According to r2SCAN+U, NiV(BO3)2 (space group P-1) (remark: without LO-TO splitting) has a highest Γ-point phonon frequency of 1220 cm-1.